t-HfO₂:Gd (P42/nmc) with 6.25% Gd on the cation sublattice and 1.56% charge-compensating V_O on the O sublattice (clamped to the polar phase's (111) plane at +3% biaxial strain, in its own lowest orientation, one quasi-random Hf30Gd2O63 cell) was studied in GGA-PBEsol (remark: the same calculation in r2SCAN+rVV10 missed its lab check; the tetragonal cell is distorted, and is tetragonal only on average), where its mean static permittivity (at fixed strain) equals 28.4, its static permittivity normal to the film (at fixed strain, with its fourfold axis at about 55° to the film's normal) equals 24.1, its lowest principal static permittivity (at fixed strain) equals 20.5, its middle principal static permittivity (at fixed strain) equals 29.2 and its highest principal static permittivity (at fixed strain) equals 35.5. An O atom (bonded to 2 Hf at 1.97 Å with an angle of 157°; 3.2 Å from the defect's centre; 4.5 Å into the amorphous HfO2 from the electrode's outer plane) at Al on Hf's site (2.4 Å into the amorphous HfO2 from the electrode's outer plane) in a stack of amorphous HfO2 and amorphous SiO2 between TiN(001) electrodes with 1.7 more O per nm² was studied in PBEsol ΔSCF on r²SCAN geometries (remark: atoms' shifts narrowly missed their lab check; one small model of the interface; includes a wider rearrangement of the stack; the shift's zero is unsure by a few tenths of an eV), where its core-level O 1s binding-energy shift (relative to the mean line 3 to 5.5 Å from the metal in the amorphous HfO2 without the defect) equals -1.09 eV, its initial-state part of the O 1s shift (relative to the mean line 3 to 5.5 Å from the metal in the amorphous HfO2 without the defect) equals -1.04 eV and its final-state (screening) part of the O 1s shift (relative to the mean line 3 to 5.5 Å from the metal in the amorphous HfO2 without the defect) equals -0.05 eV. Within harmonic transition-state theory on RPBE//rev-vdW-DF2, bond cleavage in CH₃NH₂* to yield CH₃* and NH₂* on the Si-terminated HfSi(210) slab (bulk cell with b < c < a) is found to have a log10 of the forward rate constant in s⁻¹ (200 °C) of -11.0, a log10 of the forward rate constant in s⁻¹ (300 °C) of -6.9, a log10 of the forward rate constant in s⁻¹ (400 °C) of -3.9, a log10 of the backward rate constant in s⁻¹ (300 °C, per site at unit coverages) of -2.7 and a log10 of the reaction probability per collision from the gas (300 °C) of -16.0. Within LAK on r²SCAN geometries, a Zn atom (bonded to 4 O; to 5 O without the defect; 2.32 Å from the defect) at an O vacancy (charge 0; the missing O was bonded to 1 In, 1 Ga and 2 Zn; nearest metals Zn at 1.7 Å, Ga at 1.8 Å, Zn at 2.3 Å, In at 2.4 Å and Zn at 2.9 Å) in amorphous phase of InGaZnO₄ (3 K/ps quench) (remark: such values missed their lab check; a learned potential made the glass) is found to have a quadrupole coupling C_Q of ⁶⁷Zn of 20.6 MHz. Within PBEsol on HSE06 geometries, Oᵢ in beta-silicon nitride (charge +1, spin 1/2, about C1 symmetry, nucleus: N with 3 Si at 1.75 Å, 2.72 Å from the atom with the most spin) is found to have an isotropic ¹⁴N hyperfine coupling a of 5.76 MHz, an axial ¹⁴N hyperfine coupling b (A∥ = a + 2b) of 4.45 MHz, a quadrupole coupling eQVzz/h of ¹⁴N of -1.53 MHz and a net spin on the atom (in its Voronoi cell) of 0.083 electrons. Within ωB97M-V//ωB97X-D3(BJ), gaseous SH (name: sulfanyl radical) (remark: not checked against measurements) is found to have a vertical ionization energy of 10.40 eV, an adiabatic ionization energy of 10.39 eV, a vertical electron affinity of 2.26 eV and an anion vertical detachment energy of 2.26 eV. Within ωB97M-V//ωB97X-D3(BJ), the gas-phase dissociation SeCl(NMe2)⁻ (in loosely held pieces) → Se(NMe2)⁻ + Cl (remark: not checked against measurements) is found to have a dissociation energy at 0 K of 2.79 eV. Within r²SCAN+rVV10, the reaction Mg* + F* + CH4(g) → Mg(CH3)* + HF(g) at a top Mg atom (originally bonded to 5 F) on (110) MgF₂ (1.58 nm² cell) (remark: not checked against measurements; a state may be metastable) is found to have a reaction energy of the ligand's uptake of 3.58 eV. solid Gd(iPr-guan)3 (molecular crystal, space group P-1, 2 formula units per primitive cell) was studied in rev-vdW-DF2, where its mean Gd-N bond length equals 2.412 Å, its shortest intermolecular H-H contact equals 2.18 Å, its shortest intermolecular C-H contact equals 2.76 Å and its shortest intermolecular C-C contact equals 3.50 Å. Hf5NiSn3 in P63/mcm (r2SCAN structure) was studied in r²SCAN + spin-orbit coupling + Boltzmann transport with a constant mean free path (remark: not checked against measurements), where its transverse orbital magnetoresistance Δρ/ρ (averaged over three axes, with field times mean free path at 100 T nm) equals 4.0 %, its transverse orbital magnetoresistance Δρ/ρ (averaged over three axes, with field times mean free path at 1000 T nm) equals 94 %, its longitudinal orbital magnetoresistance Δρ/ρ (averaged over three axes, with field times mean free path at 100 T nm) equals 2.2 % and its longitudinal orbital magnetoresistance Δρ/ρ (averaged over three axes, with field times mean free path at 1000 T nm) equals 36 %. Within harmonic transition-state theory on optB88-vdW//rev-vdW-DF2, Ru–F bond scission in RuF* to give Ru* and F* on B-modified Ru(0001) (23.6 B adatoms per nm²) (1.02 nm² cell) (remark: the same calculation in rev-vdW-DF2 missed its lab check on clean surfaces' barriers; the surface itself rearranges; the layer rearranges into a lower form than its reference; the layer has a lower arrangement that the search missed; the search may have missed a lower arrangement of the layer; only an estimate, as no saddle converged) is found to have a log10 of the backward rate constant in s⁻¹ (300 °C, per site at unit coverages) of 7.5. the reaction Rh(acac)(CO)2(g) + 3/4 chd(g) → Rh(s) + 5/4 C6H6(g) + 4 CO(g) + 11/4 H2(g) (acac: acetylacetonate, chd: 1,3-cyclohexadiene) was studied in RPBE//rev-vdW-DF2 (remark: this method missed its lab check, putting depositions too far uphill), where its electronic reaction energy equals 3.77 eV, its reaction free energy with each gas at 1 bar (200 °C) equals -1.07 eV, its reaction free energy with each gas at 1 bar (300 °C) equals -1.90 eV and its reaction free energy with each gas at 1 bar (400 °C) equals -2.74 eV. Within PBE0-D3(BJ)//ωB97X-D3(BJ), the gas-phase dissociative ionization e⁻ + HfEt(NMe2)3 → Hf(NMe2)3⁺ + C2H5 + 2 e⁻ (remark: not checked against measurements) is found to have a thermochemical threshold energy at 0 K of 8.33 eV. hydrogen transfer from adsorbed Ta(CH₃)(NH)Cl₂ to the N-terminated ε-TaN(101̄1) surface to form adsorbed Ta(CH₃)NCl₂ was studied in optB88-vdW//rev-vdW-DF2 (remark: this method puts whole depositions too far uphill), where its reaction energy (each species adsorbed separately) equals -0.75 eV. the gas-phase ion-pair formation e⁻ + AsOBr2 → AsOBr⁺ + Br⁻ + e⁻ was studied in CCSD(T)//ωB97X-D3(BJ) (remark: not checked against measurements), where its thermochemical threshold energy at 0 K equals 8.00 eV. AlMe2Cl adsorbed on W(110), with half a layer of O in threefold hollows (2×1) (coverage 0.88 per nm², intact) was studied in r²SCAN+rVV10 (remark: at best metastable, as a reacted form is lower in r2SCAN+rVV10), where its net Bader charge on the adsorbate equals 0.20 e and its work function change on adsorption equals -0.28 eV. Within r²SCAN + spin-orbit coupling, beta-Mn-type Mo₃Al₂C (r2SCAN structure) is found to have a ballistic conductance per area (across the (001) plane) of 0.314 ×10¹⁵ S/m², a ballistic conductance per area (across the (110) plane) of 0.300 ×10¹⁵ S/m² and a ballistic conductance per area (across the (111) plane) of 0.304 ×10¹⁵ S/m². An O atom (in C2H6AlO3; bonded to C and O; accepting an H bond from O) of the adsorbed product of the step O-AlMe2* + O3 → O-AlMe(CH2-OOOH)* (earlier: AlMe3 monomer binds at O-H and loses Me as CH4) on hydroxylated α-Al2O3(0001), with 15.3 bridging OH per nm² (coverage 0.73 per nm²) was studied in r²SCAN on r²SCAN+rVV10 geometries (remark: the product may have lower forms), where its Bader charge of O (ground state) equals -0.59 e. Within RPBE//r²SCAN+rVV10, the reaction Ca(acac)2* + 2 H* (on O) → Ca vacancy holding 2 H + Ca(acac)2(g) at a top Ca atom (originally bonded to 5 O) on clean (100) surface of CaO (1.37 nm² cell) (remark: not checked against measurements) is found to have a desorption energy of the etch product of 1.14 eV. Within LAK ΔSCF on r²SCAN geometries, an In atom (neighbours O at 2.12, 2.18, 2.21 and 2.31 Å; H at 1.74 Å; nearest metal Ga at 3.02 Å; 1.74 Å from the defect) at an O vacancy holding one H (charge -1; as H on metal; the missing O was bonded to 2 In and 1 Ga; nearest metals Ga at 1.5 Å, In at 1.7 Å, In at 2.3 Å, Ga at 3.8 Å and In at 3.9 Å) in amorphous In-Ga-Zn oxide (In:Ga:Zn = 2:1:1) (remark: not checked against measurements; a learned potential made the glass; metals trap two of the electrons, and in HSE06 such forms are almost never as stable as charge +1; without the cell's charged background, about 0.2 eV higher per unit of positive charge) is found to have a core-level In 3d binding-energy shift (relative to its element's mean in the defect-free film) of 0.08 eV. aqueous Si-O scission with OH⁻ as the etching species (Si(OH)₂F-OSi(OH)₃ cluster for SiO₂) (1 further explicit water, etchant at 1 mol/L, associative path) was studied in B3LYP-D4/C-PCM (remark: this method missed its lab check; with so few waters the separated reactants lie too high, so the etchant seems too reactive), where its Gibbs energy rise at 25 °C (between the two points that set ωB97M-V's barrier) equals 53.2 kJ/mol. Within ωB97M-V//PBE0-D3(BJ), the gas-phase reaction MoOBr3 → MoOBr2 + Br is found to have a bond dissociation enthalpy at 298 K of 244.7 kJ/mol, a Gibbs energy of reaction at 298 K and 1 bar of 206 kJ/mol, a Gibbs energy of reaction at 500 K and 1 bar of 179 kJ/mol and a Gibbs energy of reaction at 700 K and 1 bar of 152 kJ/mol. C trapped at a vacancy of Al in cubic OsAl in Pm3̄m was studied in r²SCAN+rVV10 on rescaled r²SCAN geometries (remark: not checked against measurements; the lone vacancy reconstructs, with one Os atom moved from its own site to a site of Al), where its log10 of the vacancies per host atom needed to trap half of the C (100 °C) equals -10.5, its log10 of the vacancies per host atom needed to trap half of the C (400 °C) equals -5.8 and its log10 of the vacancies per host atom needed to trap half of the C (800 °C) equals -3.6. Within r²SCAN, Na_Ga in beta-gallia in C2/m (in its lowest form at each charge) (remark: not checked against measurements) is found to have a lowest principal value of the elastic dipole (positive if it expands the crystal) (charge -2, Fermi level at the valence band top) of 9.8 eV, a middle principal value of the elastic dipole (positive if it expands the crystal) (charge -2, Fermi level at the valence band top) of 10.3 eV and a highest principal value of the elastic dipole (positive if it expands the crystal) (charge -2, Fermi level at the valence band top) of 12.0 eV. Within r²SCAN with HSE06 band edges, Cuᵢ in orthorhombic disilicon dinitride oxide in Cmc2₁ (remark: a lower state may be missing; the carriers may be the host's own; a charge may not be stable; a further charge may be stable) is found to have a highest stable charge of 2 e. SiHCH₂CHCH₂_ad → SiCH₂CHCH₂_ad + H_ad on δ-Ni₂Si (100) (Ni-terminated, axes b < a < c) was studied in harmonic transition-state theory on r²SCAN+rVV10//rev-vdW-DF2 (remark: the same calculation in rev-vdW-DF2 missed its lab check on barriers), where its log10 of the forward rate constant in s⁻¹ (200 °C) equals 11.0, its log10 of the forward rate constant in s⁻¹ (300 °C) equals 11.5, its log10 of the forward rate constant in s⁻¹ (400 °C) equals 11.9 and its log10 of the backward rate constant in s⁻¹ (300 °C, per site at unit coverages) equals 9.8. near-interfacial V_O defect with one S atom added, a-Al₂O₃ on a-InGaZnO₄ (0.7 Å into the amorphous InGaZnO4 from interface 2) was studied in r²SCAN (remark: one site in one model; a lower structure may be missing; a nearby site is lower; a lower state of another sort isn't counted; includes a wider rearrangement of the stack; not checked against measurements), where its binding energy (positive if bound) relative to a free S atom (charge +2 before and after) equals 2.04 eV. Within HSE, the Hᵢ–Si_Ga complex in gallium(III) nitride (in its lowest form at each charge) (remark: the pair may not be bound; not checked against measurements) is found to have a transition level above valence band (+2/0) of 2.33 eV, a pressure coefficient of the transition level's height above the valence band (+2/0) of -17 meV/GPa and a pressure coefficient of the transition level's depth below the conduction band (+2/0) of 55 meV/GPa. Within r²SCAN, a Ga atom (bonded to 5 O; 3.93 Å from the defect) at interstitial H (charge -1; as a hydroxyl; nearest metals In at 2.4 Å, In at 2.5 Å, In at 2.8 Å, In at 2.9 Å and In at 2.9 Å) in a-InGaZnO (In:Ga:Zn = 4:1:1) (remark: not checked against measurements; a learned potential made the glass; it may ionize in a larger cell; metals trap two of the electrons, and in HSE06 such forms are almost never as stable as charge +1; includes a lasting rearrangement of the glass; without the cell's charged background, about 0.2 eV higher per unit of positive charge; with the core hole its sign may differ) is found to have an initial-state Ga 1s binding-energy shift (relative to its element's mean in the defect-free film) of 0.31 eV and an initial-state Ga 1s binding-energy shift (relative to the same atom without the defect) of 0.06 eV. Ta_2 on TiN(111) whose next N layer is fully replaced by O was studied in r²SCAN+rVV10 (remark: an idealized termination; this method missed its lab check; reactions weren't searched for, so a lower one may exist), where its energy of a form that breaks surface bonds, relative to the lowest intact form equals -3.55 eV. Within r²SCAN, Ga on Cu's site at the intrinsic stacking fault on (111) in cubic copper in Fm3̄m (remark: not checked against measurements) is found to have a segregation energy (on the site nearest the fault plane, negative if bound) of -0.065 eV. Within harmonic transition-state theory on optB88-vdW//rev-vdW-DF2, CH₃OH(a) → CH₃O(a) + H(a) on the Ir(111) surface with a preadsorbed fluorine density of 13.6 atoms/nm² (1.03 nm² cell) (remark: the same calculation in rev-vdW-DF2 missed its lab check on clean surfaces' barriers) is found to have a log10 of the forward rate constant in s⁻¹ (200 °C) of -3.1, a log10 of the forward rate constant in s⁻¹ (300 °C) of -0.1, a log10 of the forward rate constant in s⁻¹ (400 °C) of 2.0 and a log10 of the backward rate constant in s⁻¹ (300 °C, per site at unit coverages) of 8.9.